[HSE12s] tungsten cobalt boride (W3CoB3) (space group Cmcm, No. 63), Nb dopant on a W site (15-fold site), 1 in 18: electronic DOS in a window of about ±0.4 eV centered on the Fermi energy = 0.318 states/eV per atom